Calculated properties

Compound	Space group	System	Method	Result
GaHf2Ni2Sb	I-42d, #122	-	HSE06 + SOC	intrinsic Seebeck coefficient at 300 K with DOS scattering -526 uV/K; intrinsic Seebeck coefficient at 600 K with DOS scattering -312 uV/K; intrinsic Seebeck coefficient at 900 K with DOS scattering -241 uV/K
Cs2Hg3I8	Cm, #8	-	r²SCAN+rVV10 and r²SCAN	C44 3.4 GPa; C55 4.4 GPa; C66 6.1 GPa; C15 0.9 GPa; C25 -2.6 GPa; C35 0.3 GPa
Cu2HgS2SnTe2	C2, #5	-	r²SCAN+rVV10	nearest-neighbour Cu–S distance 2.27 Å; nearest-neighbour Sn–S distance 2.48 Å; nearest-neighbour Cu–Te distance 2.60 Å; nearest-neighbour Hg–S distance 2.61 Å
B6O18SnSr7	R-3, #148	conduction-band electrons	r²SCAN + SOC	thermoelectric power (TEP) at 900 K with doping of 1e+18 per cubic centimetre -580 uV/K; thermoelectric power (TEP) at 900 K with doping of 1e+19 per cubic centimetre -383 uV/K; thermoelectric power (TEP) at 900 K with doping of 1e+20 per cubic centimetre -194 uV/K; thermoelectric power (TEP) at 900 K with doping of 1e+21 per cubic centimetre -40 uV/K
ClF4Fr	C2/c, #15	-	DFT (r2SCAN)	Fr phonon band center 41 1/cm; Cl phonon band center 354 1/cm; F phonon band center 225 1/cm
CaO3Sn	Pnma, #62	conduction-band electrons	r²SCAN + SOC	thermoelectric power (TEP) at 900 K with doping of 1e+18 per cubic centimetre -524 uV/K; thermoelectric power (TEP) at 900 K with doping of 1e+19 per cubic centimetre -328 uV/K; thermoelectric power (TEP) at 900 K with doping of 1e+20 per cubic centimetre -148 uV/K
Zn(N3)2	P21/c	-	r²SCAN+rVV10 and r²SCAN	position of the strongest Raman peak 146 1/cm; integrated intensity of the strongest Raman line as a percentage of the total 13; differential Raman cross section per unit volume of the strongest line 180 ×10⁻⁹ per cm per sr; total Raman scattering efficiency S 1400 ×10⁻⁹ per cm per sr; average ion-clamped dielectric constant 3.03
Sr2InTaO6	P21/c	at 600 K	DFT (r2SCAN)	lattice thermal conductivity along the a axis 2.3 W m-1 K-1; lattice thermal conductivity along the b axis 2.2 W m-1 K-1; κL along c 2.4 W m-1 K-1